Computed values

Tl₂SBr₅Cl (space group I4mm, tetragonal)
functional: LC-ωPBE
bulk modulus B_0: 15 GPa

Zn₂HgMgTe₄ (space group Cm, monoclinic)
functional: DFT (PBEsol)
bulk modulus B_0: 44 GPa

Ag₂LaMg (space group R3̄m, rhombohedral)
functional: MACE-MPA-0 (machine-learned potential)
bulk modulus B_0: 53 GPa

Cd₃MgSe₂Te₂ (space group Cmm2, orthorhombic)
functional: DFT (PBEsol)
bulk modulus B_0: 44 GPa

GaIn₂AsSb₂ (space group P3m1, trigonal)
functional: SevenNet-0+D3(BJ) (machine-learned potential)
bulk modulus B_0: 44 GPa

Al4BiAsSb2 (space group R3m)
functional: DFT (PBEsol)
bulk modulus B_0: 54 GPa

Ga₆InP₅As₂ (space group R3m, rhombohedral)
functional: GFN1-xTB (tight binding)
bulk modulus B_0: 66 GPa

GaIn₅Sb₆ (space group P3m1, trigonal)
functional: DFT (PBEsol)
bulk modulus B_0: 43 GPa

Al₂B₄N₃P₃ (space group C222, orthorhombic)
functional: DFT (PBEsol)
bulk modulus B_0: 186 GPa

PtMo₅ (space group Cmmm, orthorhombic)
functional: DFT (PBEsol)
bulk modulus B_0: 280 GPa

Mg3Au2Zn (space group P4/mmm)
functional: PET-OMAD-S (machine-learned potential)
bulk modulus B_0: 73 GPa

Ni₄Ru₃Co (space group P4/mmm, tetragonal)
functional: DFT (PBEsol)
bulk modulus B_0: 269 GPa

CdCaNaSb (space group F4̄3m, cubic)
functional: DFT (PBEsol)
bulk modulus B_0: 34 GPa

TaV2C (space group Cmcm)
functional: hybrid DFT (HSE06)
bulk modulus B_0: 283 GPa

BiAlCdSe (space group R3m, rhombohedral)
functional: DFT (PBEsol)
bulk modulus B_0: 46 GPa

Hf3ZrSe5Te3 (space group P3m1)
functional: rVV10
bulk modulus B_0: 32 GPa

CaSiTeO6 (space group P-6c2)
functional: MACE-MPA-0 (machine-learned potential)
bulk modulus B_0: 115 GPa

ZnAgSrGe₂ (space group I4̄m2, tetragonal)
functional: PET-OMat-S (machine-learned potential)
bulk modulus B_0: 56 GPa

InCuNiHf (space group F4̄3m, cubic)
functional: DFT (r2SCAN)
bulk modulus B_0: 151 GPa

WPtPbO₆ (space group P312, trigonal)
functional: DFT (PBEsol)
bulk modulus B_0: 102 GPa

MoV₇ (space group I4/mmm, tetragonal)
functional: DFT (PBEsol)
bulk modulus B_0: 207 GPa

calcium molybdate (space group Cmcm, orthorhombic)
functional: DFT (PBEsol)
bulk modulus B_0: 54 GPa
lab value: CaMoO4 (powellite (scheelite type), I41/a): bulk modulus = 81.5 GPa (K' fixed at 4, high-pressure X-ray diffraction)

InTa₃C (space group Cmcm, orthorhombic)
functional: PET-OMAD-S (machine-learned potential)
bulk modulus B_0: 183 GPa

Co₂FeVTa₂ (space group C2/m, monoclinic)
functional: PET-OMat-S (machine-learned potential)
bulk modulus B_0: 203 GPa